Computed values

Formula & Symmetry & System & observed & Functional & Remark & Result \\
\hline
(001)-oriented NiCu$_3$ surface & Pmmn & thickness t = 17.2 Å & bulk Cu0.75Ni0.25 (alloy, Fm-3m): band gap 0 eV (metallic, no gap) & HSE06 & - & calculated band gap 0.00 eV \\
Pd3Te & I-4 & (110) surface, 14.4 Å film & - & rev-vdW-DF2 & doubtful: it includes the strain energy of another functional's geometry & surface energy 0.79 J/m² \\
BaAgPdZn2 & F222 & - & - & HSE06 & - & calculated band gap 0.00 eV \\
NiCr2S4 & Fd-3m & - & NiCr2S4 (monoclinic, C2/m): ordered moment 2 μB (for Cr, neutron diffraction) & OFR2 & doubtful & density of states within about 0.4 eV of the Fermi level 0.487 states/eV per atom; spin polarisation near the Fermi level 66.32 %; largest spin moment on one atom 2.650 μB \\
ordered Hf$_2$TiSi$_{0.5}$Ge$_{1.5}$ & Amm2 & - & - & LDA & doubtful: it includes the strain energy of another functional's geometry & formation energy -0.78 eV per atom \\
monoclinic wolframite ScNbO$_4$ & - & substitutional barium impurity at the niobium site, sublattice concentration 1/4 & - & PBEsol & - & calculated gap between filled and empty levels 0.000 eV \\
(110)-oriented RbSb$_2$Se$_4$ surface & P$\bar{1}$ & thickness t = 10.6 Å & - & r²SCAN & - & ionization energy 4.75 eV \\
ordered Ba$_{0.5}$Ca$_{0.5}$Au & P4/mmm & - & - & PBEsol & - & volume 26.2 Å³ per atom \\
CoNi$_3$Cu$_2$Al$_6$ & Amm2 & substitutional gallium impurity at the aluminum site (next to 6 Al, 2 Cu and 6 Ni), sublattice concentration 1/12 & - & r²SCAN & - & substitution energy 0.59 eV \\
delafossite LaCuO2 & R-3m & Al substituting for Cu, 1 in 8 & - & PBEsol+U & - & calculated widest gap near the Fermi level 1.390 eV; calculated gap between filled and empty levels 1.390 eV \\
Hf$_5$CN$_4$ & C2/m & - & - & r²SCAN & - & density of states within about 0.2 eV of the Fermi level 0.261 states/eV per atom \\
HfTiTe4 & Imma & (110) surface, 8.3 Å film & - & WC & - & work function 5.02 eV \\
BaPdO$_3$ & C2/m & - & - & HISS & - & calculated band gap 4.18 eV \\
In7GaAl2P8Sb2 & Pm & - & - & r²SCAN & - & formation energy -0.35 eV per atom \\
Ni$_2$CuSn & Pmmm & - & - & HSE06 & - & density of states within about 0.4 eV of the Fermi level 0.397 states/eV per atom \\
(100)-oriented CaMgGa$_2$Al surface & I$\bar{4}$m2 & thickness t = 8.5 Å & - & r²SCAN & - & work function 3.83 eV \\